Computed values

r2SCAN gives UY2O6 in P-3m1, #164 a mean atomic volume of 12.8 A^3/atom.
PBE gives bismuth thiobromide in Pnma, #62 a net spin moment of 0.00 μ_B/atom.
PBE gives La2(CO3)3 in Amm2 a net spin moment of 0.00 μ_B/atom.
PBE predicts that ZnLi2Si in P6_3/mmc, #194 has a shear modulus G of 42 GPa and a Young's modulus of 96 GPa.